Computed values

| Compound | Space group | Case | Theory | Remark | Result |
|---|---|---|---|---|---|
| C2 Ga1 Ta1 | P63mc | - | PBE | - | harmonic mean of the directional hole effective masses 3.146 m_0; Hill-averaged shear modulus G_H 61.66 GPa; isotropic Young's modulus in the Voigt–Reuss–Hill (VRH) scheme 163.4 GPa; C11 274.4 GPa; C12 129.3 GPa |
| Ga2 Ge1 Mg1 N4 | Pmm2 | - | PBEsol | doubtful | harmonic mean of the directional hole effective masses 1.227 m_0 |
| ZnCdSn4O6 | Cm | +1.5% biaxial strain in the (010) plane | PBE | doubtful | harmonic mean of the directional hole effective masses 1.755 m_0 |
| Mo1 Se1 Te1 | P-6m2 | - | PBE | - | harmonic mean of the directional hole effective masses 0.797 m_0 |